Calculated properties

Within ωB97X-D3(BJ), gaseous Cr(CO)4(N2)⁻ (doublet, anion of: tetracarbonyl(dinitrogen)chromium) is found to have a zero-point energy of 1.131 eV.
Within r2SCAN+rVV10, a gain peak (mostly the O-H stretch of hydrogen-bonded OH bonded to Si; the higher in wavenumber of 2 such) in the infrared difference spectrum (after less before, reacting groups only, field normal to the surface, 20 cm-1 line width) of the step O-H* + RuCpEt(CO)2 → O-Ru(C5H5)(CO)2* + C2H6 on alpha-cristobalite SiO2 (101) surface carrying 4.9 × 10¹⁴ single silanols/cm² (1.6 nm² per periodic cell) (remark: such values missed their lab check in r2SCAN+rVV10; the product may have lower forms) is found to have a harmonic wavenumber of 3625 cm-1.
Within r²SCAN, one impact of a neutral 75 eV Ar atom on clean W(110) (impinging along the normal, 0.1 Å off the middle of the widest gap between top atoms, lateral distances 1.57 Å and 1.73 Å to two W atoms at the top, 0 K slab) (remark: not checked against measurements; an atom ended towards the impact's periodic image; a longer run might end differently; one trajectory, not a mean) is found to have a lasting energy change (of the relaxed slab and whatever left it, at rest, over the untouched slab and the free projectile) of 3.53 eV.
A Zn atom (bonded to 4 O at 1.92 to 2.06 Å) in amorphous multicomponent oxide with In, Ga and Zn cations in a mole ratio of 1:1:4 (melt-quench model no. 6, without defects) was studied in r²SCAN (remark: such values missed their lab check; a learned potential made the glass), where its quadrupole coupling C_Q of ⁶⁷Zn equals 17.9 MHz and its field-gradient asymmetry η equals 0.70.
Within PBEsol on rescaled r2SCAN geometries, an unsupported (001) film with a thickness of 2.86 nm, made of Al3Ru2 [I4/mmm] (slab of 20 atomic planes cleaved to leave Al 1.26 Å above the underlying Ru plane on each face, conduction along [110] at 300 K) (remark: not checked against measurements) is found to have a ballistic conductance per width (Fermi level shifted by -0.2 eV) of 22.3 G₀/nm, a ballistic conductance per width (Fermi level shifted by -0.1 eV) of 20.1 G₀/nm, a ballistic conductance per width (Fermi level shifted by +0.1 eV) of 17.1 G₀/nm and a ballistic conductance per width (Fermi level shifted by +0.2 eV) of 15.8 G₀/nm.
Within r2SCAN+rVV10, a free-standing (101)-oriented anatase TiO2 film (I41/amd, 6 cation layers thick) ((2×1) surface supercell, unpassivated, 1 Sr_Ti + 1 V_O per 39 Å², dopants in the central layers) (remark: not checked against measurements) is found to have a solution energy (taking up rock-salt SrO and giving off rutile TiO2) of 1.372 eV per Sr and a magnitude of the change on doping in the vacuum-level step of 0.43 eV.
Within rev-vdW-DF2, the reaction Si2H6* → SiH3SiH2* + H* on Ir(211) precovered with 12.8 F per nm² (1.09 nm² cell) (remark: this method missed its lab check on clean surfaces' barriers; the layer rearranges into a higher form than its reference, and a lower one may exist; the barrier may be too low, as DFT didn't follow the whole path; an earlier saddle may be higher) is found to have an energy of the transition state relative to the gas-phase reactant of -0.85 eV.
Within r2SCAN on r2SCAN+rVV10 geometries, a surface O atom (bonded to H and 2 Hf; 0.5 Å below the adsorbate-free surface's top heavy atom) beside reacted HCl (split into Cl (on Hf) and H (on O)) on bare amorphous HfO2 (coverage 0.84 per nm²) (remark: one small patch, and a learned potential made the glass; other products may be lower) is found to have a Bader charge of O (ground state) of -1.33 e and a Bader charge of O (with the core hole, counting its charge) of -0.81 e.
Mn on C's site in V2AlC [P63/mmc] was studied in r²SCAN (remark: not checked against measurements), where its solution energy (against bulk Mn and diamond) equals 5.45 eV.
substitutional nitrogen (N_O) near the interface in an amorphous HfO2-on-InGaZn4O7 stack, both layers amorphous (4.0 Å into the amorphous InGaZn4O7 from interface 2, at a site bonded to 1 Ga + 2 Zn, Fermi level at the VBM of amorphous InGaZn4O7, against N2 molecules and O2 molecules) was studied in HISS (remark: one site in one model; includes a wider rearrangement of the stack; not converged with the cell's size; an unsure charge correction; not checked against measurements), where its formation energy (charge +5) equals -7.05 eV.
Within HSE06+D3(BJ)//r2SCAN+rVV10, Sn_6 supported on Si(100)(2×1)-H, two H per dimer (one on each dimer atom) (lowest-energy isomer identified, without surface reaction) (remark: the same calculation in r2SCAN+rVV10 missed its lab check) is found to have a binding energy per atom against free atoms (positive if bound) of 2.82 eV.
Within PBE0-D3(BJ) on r2SCAN+rVV10 geometries, the reaction Si-C + HBr → Si-Br + H-C of one molecule with one Si-C bond in organosilicate glass (SiCOH) with CH2 as a quarter of its bridges (modelled as Si32C16O48H32) (at one 1.87 Å bond picked for a low transition state, with the attacked Si bonded to 2 O and 2 C, and the leaving C to 2 H and 2 Si at angles of 108°, 108° and 120° to the bond) (remark: not checked against measurements; the glass is a bond-switching model) is found to have an energy of the molecule beside the bond before it reacts (relative to the free gas and the empty glass) of -0.20 eV.
Within r²SCAN, Ti_In-Si_In in bixbyite In2O3 [Ia-3] (charge +2, C1 symmetry, atom: the defect's Si, with 4 O as neighbours) is found to have an on-site force constant (stiffest axis, with all other atoms held) of 35.0 eV/Å², an on-site force constant (middle axis, with all other atoms held) of 32.8 eV/Å² and an on-site force constant (softest axis, with all other atoms held) of 28.6 eV/Å².
Within r²SCAN, an Ir atom dissolved interstitially in amorphous La2Si2O7 (charge 0 e, most stable site in each amorphous cell, cell-averaged) (remark: not checked against measurements; a learned potential made the glass) is found to have a solution energy (against bulk Ir) of 3.25 eV and a solution energy (against a free Ir atom) of -3.85 eV.
F-43m AlSb with [Cd_Al] = 1.1×10²¹ cm⁻³ (6.25% of Al sites) (non-SOC calculation, ordered array of charge-neutral dopants, undoped r2SCAN+rVV10 cell parameters) was studied in HSE06 on r2SCAN geometries (remark: not checked against measurements), where its dopant scattering potential for holes (rms matrix element times cell volume, between states 0.72 Å⁻¹ apart and 0.22 eV from the band edge) equals 120 eV Å³.
Within RPBE on r2SCAN geometries, vacancy-mediated Al diffusion in TiSi [Pnma] (Si-site substitution plus Si vacancy, b < c < a cell convention) (remark: not checked against measurements; activation energies built on it missed their lab check) is found to have a migration barrier (along [100]) of 2.78 eV, a upper bound on the migration barrier (in all three dimensions) of 2.88 eV and a top of the highest hop in which the guest moves (above the lowest guest-vacancy pair) of 2.78 eV.